Calculated properties

1. monoclinic La<sub>6</sub>CSe<sub>3</sub>S<sub>2</sub> (C2/m): r2SCAN+rVV10 states at the Fermi level per eV per atom of its element (La 5d) 0.60, states at the Fermi level per eV per atom of its element (La 4f) 0.11, states at the Fermi level per eV per atom of its element (C 2p) 0.081, states at the Fermi level per eV per atom of its element (Se 4p) 0.063, states at the Fermi level per eV per atom of its element (S 3p) 0.040
2. tetragonal TbAg2Si2 (I4/mmm, #139): r2SCAN meta-GGA states at the Fermi level per eV per atom of its element (Tb 5d) 0.38, states at the Fermi level per eV per atom of its element (Ag 4d) 0.043, states at the Fermi level per eV per atom of its element (Si 3p) 0.19
3. orthorhombic Pd<sub>2</sub>TiSi (Cmcm): r2SCAN meta-GGA states at the Fermi level per eV per atom of its element (Pd 4d) 0.36, states at the Fermi level per eV per atom of its element (Ti 3d) 1.65, states at the Fermi level per eV per atom of its element (Si 3p) 0.46
4. cubic Rb<sub>2</sub>AgHgF<sub>6</sub> (Fm-3m): r2SCAN meta-GGA states at the Fermi level per eV per atom of its element (Ag 4d) 1.09, states at the Fermi level per eV per atom of its element (Hg 5d) 0.16, states at the Fermi level per eV per atom of its element (F 2p) 0.15
5. tetragonal La<sub>2</sub>Cu<sub>3</sub>InSn<sub>4</sub> (P-4m2): r2SCAN meta-GGA states at the Fermi level per eV per atom of its element (Sn 5p) 0.16
6. TiSbS4 (P2/m): r2SCAN+rVV10 states at the Fermi level per eV per atom of its element (Ti 3d) 0.94, states at the Fermi level per eV per atom of its element (Sb 5s) 0.38, states at the Fermi level per eV per atom of its element (Sb 5p) 0.031, states at the Fermi level per eV per atom of its element (S 3p) 0.23
7. tetragonal BiRhIrO<sub>6</sub> (P4<sub>2</sub>nm): r2SCAN meta-GGA states at the Fermi level per eV per atom of its element (Bi 6s) 0.17, states at the Fermi level per eV per atom of its element (Bi 6p) 0.029, states at the Fermi level per eV per atom of its element (Rh 4d) 0.78, states at the Fermi level per eV per atom of its element (Ir 5d) 0.76, states at the Fermi level per eV per atom of its element (O 2p) 0.24
8. Mg2Ru5SiP2 (P4/mbm): r2SCAN meta-GGA states at the Fermi level per eV per atom of its element (Ru 4d) 0.70, states at the Fermi level per eV per atom of its element (Si 3p) 0.10, states at the Fermi level per eV per atom of its element (P 3p) 0.090
9. tetragonal CaLaBiO (P4/nmm): r2SCAN+rVV10 states at the Fermi level per eV per atom of its element (Ca 3d) 0.038, states at the Fermi level per eV per atom of its element (La 5d) 0.19, states at the Fermi level per eV per atom of its element (La 4f) 0.037, states at the Fermi level per eV per atom of its element (Bi 6s) 0.001, states at the Fermi level per eV per atom of its element (Bi 6p) 0.39, states at the Fermi level per eV per atom of its element (O 2p) 0.037
10. orthorhombic Nd<sub>3</sub>Zn<sub>11</sub> (Immm): r2SCAN meta-GGA states at the Fermi level per eV per atom of its element (Nd 5d) 1.10, states at the Fermi level per eV per atom of its element (Zn 3d) 0.009
11. Ti3CrCo2 (P4/mmm): r2SCAN meta-GGA states at the Fermi level per eV per atom of its element (Ti 3d) 0.63, states at the Fermi level per eV per atom of its element (Cr 3d) 0.55, states at the Fermi level per eV per atom of its element (Co 3d) 0.22
12. orthorhombic Hf<sub>5</sub>Ge<sub>2</sub>Sb<sub>2</sub> (Cmce): r2SCAN meta-GGA states at the Fermi level per eV per atom of its element (Hf 5d) 0.55, states at the Fermi level per eV per atom of its element (Ge 4s) 0.012, states at the Fermi level per eV per atom of its element (Ge 4p) 0.096, states at the Fermi level per eV per atom of its element (Sb 5s) 0.009, states at the Fermi level per eV per atom of its element (Sb 5p) 0.080
13. Ti5NbIn2 (I4/mmm): r2SCAN meta-GGA states at the Fermi level per eV per atom of its element (Ti 3d) 0.87, states at the Fermi level per eV per atom of its element (Nb 4d) 0.52, states at the Fermi level per eV per atom of its element (In 5s) 0.013, states at the Fermi level per eV per atom of its element (In 5p) 0.26
14. hexagonal Pt<sub>3</sub>Tl<sub>2</sub> (P6<sub>3</sub>/mmc): r2SCAN meta-GGA states at the Fermi level per eV per atom of its element (Pt 5d) 0.10, states at the Fermi level per eV per atom of its element (Tl 6s) 0.011, states at the Fermi level per eV per atom of its element (Tl 6p) 0.056
15. tetragonal Cu<sub>2</sub>Au<sub>2</sub>Sn (P4/mbm): r2SCAN meta-GGA states at the Fermi level per eV per atom of its element (Cu 3d) 0.072, states at the Fermi level per eV per atom of its element (Au 5d) 0.064, states at the Fermi level per eV per atom of its element (Sn 5s) 0.077, states at the Fermi level per eV per atom of its element (Sn 5p) 0.40
16. tetragonal Ca<sub>5</sub>Mg<sub>4</sub>Rh<sub>4</sub> (I4/m): r2SCAN meta-GGA states at the Fermi level per eV per atom of its element (Ca 3d) 0.28, states at the Fermi level per eV per atom of its element (Rh 4d) 0.28
17. hexagonal Ta<sub>2</sub>V<sub>3</sub>Pt (P6<sub>3</sub>/mmc): r2SCAN meta-GGA states at the Fermi level per eV per atom of its element (Ta 5d) 0.68, states at the Fermi level per eV per atom of its element (V 3d) 0.90, states at the Fermi level per eV per atom of its element (Pt 5d) 0.35
18. monoclinic Ca<sub>2</sub>Ag<sub>3</sub>F<sub>8</sub> (C2/m): r2SCAN meta-GGA states at the Fermi level per eV per atom of its element (Ag 4d) 1.46, states at the Fermi level per eV per atom of its element (Ca 3d) 0.020, states at the Fermi level per eV per atom of its element (F 2p) 0.28
19. hexagonal Mg<sub>6</sub>PdGa<sub>2</sub> (P-62m): r2SCAN meta-GGA states at the Fermi level per eV per atom of its element (Pd 4d) 0.11, states at the Fermi level per eV per atom of its element (Ga 4s) 0.045, states at the Fermi level per eV per atom of its element (Ga 4p) 0.72
20. tetragonal Zr<sub>5</sub>RuCu<sub>4</sub> (P4/mmm): r2SCAN meta-GGA states at the Fermi level per eV per atom of its element (Zr 4d) 0.76, states at the Fermi level per eV per atom of its element (Ru 4d) 0.33, states at the Fermi level per eV per atom of its element (Cu 3d) 0.12
21. orthorhombic La<sub>2</sub>AuGe<sub>3</sub> (Fmmm): r2SCAN meta-GGA states at the Fermi level per eV per atom of its element (La 5d) 0.60, states at the Fermi level per eV per atom of its element (La 4f) 0.072, states at the Fermi level per eV per atom of its element (Au 5d) 0.074, states at the Fermi level per eV per atom of its element (Ge 4s) 0.035, states at the Fermi level per eV per atom of its element (Ge 4p) 0.11
22. monoclinic Ti<sub>5</sub>TaNb<sub>2</sub> (Cm): r2SCAN meta-GGA states at the Fermi level per eV per atom of its element (Ti 3d) 1.12, states at the Fermi level per eV per atom of its element (Ta 5d) 0.83, states at the Fermi level per eV per atom of its element (Nb 4d) 1.04
23. hexagonal Mg<sub>4</sub>IrPdSi<sub>2</sub> (P-6m2): r2SCAN meta-GGA states at the Fermi level per eV per atom of its element (Ir 5d) 0.20, states at the Fermi level per eV per atom of its element (Pd 4d) 0.11, states at the Fermi level per eV per atom of its element (Si 3p) 0.28
24. orthorhombic AuSn (Fddd): r2SCAN meta-GGA states at the Fermi level per eV per atom of its element (Au 5d) 0.10, states at the Fermi level per eV per atom of its element (Sn 5s) 0.097, states at the Fermi level per eV per atom of its element (Sn 5p) 0.59
25. tetragonal Ba<sub>4</sub>GaBi<sub>4</sub> (P4<sub>2</sub>/nmc): r2SCAN+rVV10 states at the Fermi level per eV per atom of its element (Ba 5d) 0.20, states at the Fermi level per eV per atom of its element (Ga 4s) 0.002, states at the Fermi level per eV per atom of its element (Ga 4p) 0.013, states at the Fermi level per eV per atom of its element (Bi 6s) 0.005, states at the Fermi level per eV per atom of its element (Bi 6p) 0.93
26. monoclinic Hf<sub>2</sub>CoGe<sub>2</sub> (C2/m): r2SCAN meta-GGA states at the Fermi level per eV per atom of its element (Hf 5d) 0.67, states at the Fermi level per eV per atom of its element (Co 3d) 1.01, states at the Fermi level per eV per atom of its element (Ge 4s) 0.013, states at the Fermi level per eV per atom of its element (Ge 4p) 0.15
27. hexagonal ordered Zr<sub>2</sub>In<sub>0.5</sub>Ga<sub>0.5</sub>C (P-6m2): r2SCAN meta-GGA states at the Fermi level per eV per atom of its element (Zr 4d) 0.44, states at the Fermi level per eV per atom of its element (In 5s) 0.032, states at the Fermi level per eV per atom of its element (In 5p) 0.14, states at the Fermi level per eV per atom of its element (Ga 4s) 0.025, states at the Fermi level per eV per atom of its element (Ga 4p) 0.15, states at the Fermi level per eV per atom of its element (C 2p) 0.035
28. hexagonal ScTiSnC (P6<sub>3</sub>mc): r2SCAN meta-GGA states at the Fermi level per eV per atom of its element (Sc 3d) 0.37, states at the Fermi level per eV per atom of its element (Ti 3d) 0.56, states at the Fermi level per eV per atom of its element (Sn 5s) 0.018, states at the Fermi level per eV per atom of its element (Sn 5p) 0.12, states at the Fermi level per eV per atom of its element (C 2p) 0.032
29. orthorhombic CaIrPt (Imma): r2SCAN meta-GGA states at the Fermi level per eV per atom of its element (Ca 3d) 0.093, states at the Fermi level per eV per atom of its element (Ir 5d) 0.90, states at the Fermi level per eV per atom of its element (Pt 5d) 0.34
30. La2RuPd (P4/mmm): r2SCAN meta-GGA states at the Fermi level per eV per atom of its element (La 5d) 0.21, states at the Fermi level per eV per atom of its element (La 4f) 0.028, states at the Fermi level per eV per atom of its element (Ru 4d) 0.20, states at the Fermi level per eV per atom of its element (Pd 4d) 0.049
31. monoclinic Ba<sub>3</sub>Ce<sub>2</sub>ThBi<sub>6</sub> (C2/m): r2SCAN+rVV10 states at the Fermi level per eV per atom of its element (Ba 5d) 0.099, states at the Fermi level per eV per atom of its element (Ce 5d) 0.036, states at the Fermi level per eV per atom of its element (Ce 4f) 0.90, states at the Fermi level per eV per atom of its element (Th 6d) 0.036, states at the Fermi level per eV per atom of its element (Th 5f) 0.099, states at the Fermi level per eV per atom of its element (Bi 6s) 0.003
32. YZr5Ru6 (Cmmm): r2SCAN meta-GGA states at the Fermi level per eV per atom of its element (Y 4d) 0.16, states at the Fermi level per eV per atom of its element (Zr 4d) 0.20, states at the Fermi level per eV per atom of its element (Ru 4d) 0.18